Simulation summary

formula  space group  system  functional  remark  site-projected net spin of p character (PAW sphere) [electrons]
α-Al2O3  R-3c  C on Al's site next to Si on Al's site, charge -1, spin 1/2, about C1 symmetry, nucleus: O with 3 Al at 1.76 to 1.84 Å, 2.29 Å from the atom with the most spin  HSE  -  0.075
zircon-type ZrSiO4  -  silicon-site vacancy (V_Si), charge 0, spin 1, about C1 symmetry, nucleus: O with 1 Si at 1.64 Å and 2 Zr at 2.17 to 2.24 Å, 2.65 Å from the atom with the most spin  HSE  a lower, rearranged state exists; the state is in doubt  0.016
MgO  Fm-3m  Cr on Mg's site, charge 0, spin 2, about D4h symmetry, nucleus: O with 5 Mg at 2.05 to 2.11 Å and 1 Cr at 2.17 Å, 2.17 Å from the atom with the most spin, mean of 4 alike  HSE  -  0.022
monoclinic hafnium(IV) oxide  -  complex of hafnium-site niobium and hafnium-site lutetium (Nb_Hf–Lu_Hf), charge +1, spin 1/2, about C1 symmetry, nucleus: O with 2 Hf at 2.14 to 2.16 Å and 1 Lu at 2.33 Å, with the most spin  HSE  -  0.642
cubic yttrium sesquioxide  Ia-3  complex of interstitial hydrogen and yttrium-site zirconium (H_i–Zr_Y), charge -1, spin 1/2, on the Y site with 6 O at a mean 2.28 Å, about C1 symmetry, nucleus: O with 1 Zr at 2.18 Å and 3 Y at 2.25 to 2.30 Å, 2.18 Å from the atom with the most spin  HSE  -  0.012
zinc-blende boron nitride  -  complex of boron-site magnesium and boron-site carbon (Mg_B–C_B), charge +1, spin 1/2, about Cs symmetry, nucleus: N with 3 B at 1.50 to 1.51 Å and 1 Mg at 1.83 Å, 3.02 Å from the atom with the most spin, mean of 2 alike  HSE  -  0.029
hafnon (hafnium(IV) silicate)  -  complex of hafnium-site titanium and a silicon-on-hafnium antisite (Ti_Hf–Si_Hf), charge +1, spin 1/2, about C1 symmetry, nucleus: O with 1 Si at 1.56 Å and 1 Hf at 2.01 Å, 2.63 Å from the atom with the most spin  HSE  -  0.040
aluminium nitride (AlN)  -  complex of aluminum-site hafnium and aluminum-site calcium (Hf_Al–Ca_Al), charge -1, spin 1/2, about C1 symmetry, nucleus: N with 4 Al at 1.87 to 1.90 Å, 3.59 Å from the atom with the most spin  HSE  -  0.017
monoclinic zirconium(IV) oxide  P21/c  complex of zirconium-site lanthanum and zirconium-site hafnium (La_Zr–Hf_Zr), charge 0, spin 1/2, about C1 symmetry, nucleus: O with 1 O at 2.11 Å, 3 Zr at 2.21 to 2.25 Å and 1 Hf at 2.50 Å, 2.11 Å from the atom with the most spin  HSE  a lower, rearranged state exists  0.403
A-lanthanum sesquioxide  -  complex of lanthanum-site zirconium and lanthanum-site aluminum (Zr_La–Al_La), charge 0, spin 1/2, about Cs symmetry, nucleus: O with 1 Al at 1.84 Å, 1 Zr at 2.20 Å and 2 La at 2.49 Å, 2.2 Å from the atom with the most spin  HSE  this charge is never the stable one  0.002
ordered Hf0.5Zr0.5O2  Pc  complex of oxygen-site nitrogen and hafnium-site aluminum (N_O–Al_Hf), polar orthorhombic phase, Hf and Zr in alternate (001) planes, charge -1, spin 1/2, on the O site with 2 Hf and 1 Zr at a mean 2.11 Å, about C1 symmetry, nucleus: O with 1 Hf at 2.02 Å and 2 Zr at 2.02 to 2.12 Å, 2.9 Å from the atom with the most spin  HSE  this charge is never the stable one  0.012
beta-gallium sesquioxide  -  complex of the gallium self-interstitial and gallium-site calcium (Ga_i–Ca_Ga), charge +1, spin 1/2, on the Ga site with 6 O at a mean 2.00 Å, about C1 symmetry, nucleus: O with 3 Ga at 1.82 to 1.84 Å, 1.82 Å from the atom with the most spin  HSE  this charge is never the stable one  0.036
rutile tin(IV) oxide  -  tin-site ruthenium (Ru_Sn), charge 0, spin 1, about D2h symmetry, nucleus: O with 1 Ru at 2.01 Å and 2 Sn at 2.07 Å, 2.01 Å from the atom with the most spin, mean of 4 alike  HSE  -  0.042